formation of Cu(C2H5)(acac) and Zn(C2H5)(acac) from Cu(acac)2 and Zn(C2H5)2 by gas-phase ligand exchange, acac: acetylacetonate; ωB97X-D3(BJ); Cu-C bond length in the first product (bond formed by the reaction) 1.92 Å; Mayer bond order between the newly bonded Cu and C atoms in the first product 0.99; Cu Hirshfeld charge (first product) 0.56 e; new Zn–O bond length in the second product 1.95 Å; Zn–O Mayer bond order in the second product (new bond) 1.01; Hirshfeld charge on Zn in the second product 0.51 e
gas-phase ligand exchange Cu(P(CH3)3)Cp + AlH3 → CuH(P(CH3)3) + AlH2Cp; ωB97X-D3(BJ); length of the reacting Cu–C bond in the first reactant 2.22 Å; Mayer bond index for the Cu-C bond that reacts in the first reactant 1.34; Cu Hirshfeld charge (first reactant) 0.28 e; internuclear distance of the reacting Al–H bond in the second reactant 1.59 Å; Mayer bond order (MBO) of the reactive Al–H bond in the second reactant 0.95; Hirshfeld charge on Al in the second reactant 0.49 e